Computed values

1. amorphous SiO2 with 4.1 OH per nm², band of the bend of OH bonded to Hf and Si (the lower in wavenumber of 2 such; one mode per cell) at the reacting site before the step (O)2HfCl2* + H2O → (O)2HfCl(OH)* + HCl (earlier: HfCl4 binds at O-H and loses Cl as HCl, then the grafted group loses Cl as HCl to another O-H), 1.5 nm² cell: rev-vdW-DF2 (remark: such values missed their lab check in r2SCAN+rVV10; one small patch, and a learned potential made the glass; less sure, as it couples to atoms that were held) harmonic vibrational frequency 496 cm-1